Lu2MgS4 (space group Fd-3m) was studied in r2SCAN+rVV10, where its mean linear thermal expansion coefficient at 300 K within the full quasi-harmonic approximation (r2SCAN) equals 6.7 ppm/°C and its fraction of the positive contribution to thermal expansion canceled by modes with negative Grüneisen parameters at 300 K (r2SCAN) equals 12 %. PbMg7Sc16O32 (space group P-43m) was studied in DFT (r2SCAN), where its mean linear thermal expansion coefficient at 300 K within the full quasi-harmonic approximation (r2SCAN) equals 7.0 ppm/°C and its fraction of the positive contribution to thermal expansion canceled by modes with negative Grüneisen parameters at 300 K (r2SCAN) equals 3 %. Within DFT (r2SCAN), In2NTi2 (space group R-3m) is found to have a mean linear thermal expansion coefficient at 300 K within the full quasi-harmonic approximation (r2SCAN) of 10.0 ppm/°C, a fraction of the positive contribution to thermal expansion canceled by modes with negative Grüneisen parameters at 300 K (r2SCAN) of 0.00 %, a min. directional CLTE (r2SCAN, 300 K) of 8.0 ppm/°C and a maximum directional CTE α_max (r2SCAN, 300 K) of 12.7 ppm/°C. Within DFT (r2SCAN), corundum-type Mg4Nb2O9 is found to have a mean linear thermal expansion coefficient at 300 K within the full quasi-harmonic approximation (r2SCAN) of 8.8 ppm/°C and a fraction of the positive contribution to thermal expansion canceled by modes with negative Grüneisen parameters at 300 K (r2SCAN) of 0.00 %. TaBSe (space group R-3m) was studied in r2SCAN+rVV10, where its mean linear thermal expansion coefficient at 300 K within the full quasi-harmonic approximation (r2SCAN) equals 6.8 ppm/°C, its fraction of the positive contribution to thermal expansion canceled by modes with negative Grüneisen parameters at 300 K (r2SCAN) equals 0.00 %, its min. directional CLTE (r2SCAN, 300 K) equals 6.0 ppm/°C and its maximum directional CTE α_max (r2SCAN, 300 K) equals 7.5 ppm/°C. Ta4ZnB (space group P4/mcc) was studied in DFT (r2SCAN), where its mean linear thermal expansion coefficient at 300 K within the full quasi-harmonic approximation (r2SCAN) equals 6.5 ppm/°C and its fraction of the positive contribution to thermal expansion canceled by modes with negative Grüneisen parameters at 300 K (r2SCAN) equals 0.00 %. Within DFT (r2SCAN), Ti4Ta2C5 (space group C2/m) is found to have a mean linear thermal expansion coefficient at 300 K within the full quasi-harmonic approximation (r2SCAN) of 5.2 ppm/°C and a fraction of the positive contribution to thermal expansion canceled by modes with negative Grüneisen parameters at 300 K (r2SCAN) of 0.00 %.